DFT results

| Compound | Symmetry | Case | Functional | Remark | Substitution energy [eV] |
|---|---|---|---|---|---|
| monoclinic BeZn4SeTe4 | No. 8 | substitutional Ga on the Zn site (site 4 of 4), 1 in 12 | MACE-MPA-0 (machine-learned potential) | - | 0.65 |
| trigonal WNb2 | No. 164 | substitutional vanadium on the W site, under +1% of biaxial strain in the (0001) plane ({111} on the underlying cubic axes), 1 in 9 | r2SCAN+rVV10 | - | 0.37 |
| trigonal PtPdTe4 | No. 164 | substitutional Br on the Te site (next to 3 Pt), 1 in 16 | GGA-PBEsol | - | 0.44 |
| rhombohedral In2CTe | No. 160 | substitutional N on the C site, 1 in 7 | WC | doubtful: it includes the strain energy of another functional's geometry | -1.40 |
| orthorhombic Sc2In2AlGaN6 | No. 25 | substitutional Hg on the In site (site 2 of 2), 1 in 4 | AM05 | doubtful: it includes the strain energy of another functional's geometry | 2.11 |
| rhombohedral CdZnTi2O6 | No. 146 | substitutional Ga on the Zn site, 1 in 4 | GGA-PBEsol | - | 0.43 |
| SnSi4C5 | Cm | N substituting for C (site 5 of 5), 1 in 15 | LDA | - | -0.99 |
| delta′-NbN | P63/mmc | O substituting for N, 1 in 18 | GGA-PBEsol | - | -0.65 |
| glaserite K3NaS2O8 | - | substitutional Cs on the K site (20-fold site), 1 in 9 | GGA-PBEsol | - | 0.39 |
| trigonal HfTaNbC3 | No. 156 | substitutional Lu on the Hf site, 1 in 4 | PW91 | doubtful: it includes the strain energy of another functional's geometry | 0.55 |
| triclinic Zn2InAl3O8 | No. 1 | substitutional F on the O site (site 1 of 8), 1 in 16 | GGA-PBEsol | - | 0.79 |
| orthorhombic Mg2Cd | No. 63 | substitutional Pb on the Mg site (next to 6 Cd and 6 Mg), 1 in 24 | r²SCAN | doubtful: it includes the strain energy of another functional's geometry | 0.48 |
| trigonal TiSiC2 | No. 156 | substitutional Zr on the Ti site (site 1 of 2), 1 in 8 | vdW-DF-C09 | doubtful: it includes the strain energy of another functional's geometry | 0.45 |
| TiO2 | Pnma | Sn substituting for Ti, 1 in 8 | GGA-PBE | doubtful | 4.97 |
| theta-Al2O3 | C2/m | Ga substituting for Al (6-fold site), 1 in 12 | PBE+D3 | doubtful: it includes the strain energy of another functional's geometry | 2.95 |
| monoclinic CdZn4SSe4 | No. 8 | substitutional Ga on the Zn site (site 1 of 4), 1 in 12 | PET-OMat-S (machine-learned potential) | - | 0.99 |